Calculated properties

Task: estimate the BLYP+U result for KTiF5 in Immm.
Answer: arithmetic mean of the Voigt and Reuss shear moduli 11.78 GPa, VRH-averaged elastic modulus E 30.86 GPa, ν (Hill average) 0.310, longitudinal wave speed c_L in a polycrystal 4.381 km s⁻¹ and aggregate shear-wave velocity V_S 2.299 km s⁻¹

Task: estimate the OFR2 result for LaTi2Al4 in I4/mmm.
Answer: mean atomic volume 18.9 Å^3/atom

Q: What does GFN1-xTB (tight binding) give for As1 In4 N1 P2 in Pm, monoclinic?
A: The softest optical mode frequency at q = 0 (negative if unstable) is 27.97 1/cm.

Task: estimate the HSE06 result for Li1 N1 O1 Si1 in Pmmn, orthorhombic.
Answer: conduction-band effective mass 0.51 mₑ